Simulation summary

Task: estimate the r2SCAN+U result for trigonal TlNiMo2O8 [P-3m1, #164].
Answer: Mo-site Vzz 6.85 ×10²¹ V/m², asymmetry parameter of the electric field gradient at Mo 0.03, magnitude of CQ(Mo) 3.64 MHz and highest-frequency Mo NQR line 1.09 MHz

Q: What does r2SCAN give for Y2RhCu [P4/mmm]?
A: The Y 4d projected DOS at the Fermi level (states/eV per Y atom) is 0.62, the Rh 4d projected DOS at the Fermi level (states/eV per Rh atom) is 0.41 and the Cu 3d projected DOS at the Fermi level (states/eV per Cu atom) is 0.11.

Q: What does r2SCAN give for orthorhombic Ir2GaAl3 [Pmc2_1, #26]?
A: The λ_dip (reflectance) is 470 nm and the R at the reflectance dip is 41 %.

Task: estimate the r2SCAN+rVV10 result for orthorhombic LiSrIn2Br5 [Cmc2_1, #36].
Answer: Bader volume averaged over Li sites 3.9 Å^3, Bader volume averaged over Sr sites 19.3 Å^3, Bader volume averaged over In sites 30.3 Å^3 and Bader volume averaged over Br sites 39.5 Å^3